First-principles data

We ran PBEsol on RbCs3Br8 (Cm) and found that its S-wave velocity of the polycrystalline material is 0.935 km/s and its θ_D^el is 89.17 K.

We ran PET-OMat-S (machine-learned potential) on InPt5 (P2/m) and found that its atomic volume is 16.3 Å3/atom.

We ran r²SCAN on HgCaO2 (P63/mmc) and found that its atomic volume is 17.2 Å3/atom.

When Au3Nb2Ta (P4/mmm) is calculated with PBEsol, the intrinsic resistivity at 300 K is 14.5 uOhm cm.

We ran MACE-MPA-0 (machine-learned potential) on Zr2HfSc9 (Immm) and found that its heat of formation is 0.05 eV/atom.

We ran optB86b-vdW on Ga2SbS4 (I4/m) (+2.4% biaxial strain in the (001) plane, other dimensions held) (remark: doubtful: a missing or small moment may come from starting with too little spin, or none) and found that its DOS within ~0.2 eV of E_F is 0.687 states/eV per atom.

When Al3BN2P2 (P-4m2) is calculated with PBEsol, the frequency of the lowest Γ-point optical mode (negative values denote imaginary frequencies) is 159.4 1/cm.

When TlRb2KCl6 (R-3) is calculated with HISS, the computed VBM–CBM gap is 4.48 eV.